{"formula": "Ag₂Au₃CuI₈", "sg": "C2", "xc": "HSE06", "remark": "doubtful: it includes the strain energy of another functional's geometry", "alloy formation enthalpy from the I-4 parent compounds AgCu₂I₄ and AgAu₂I₄ [meV/atom]": -0.123}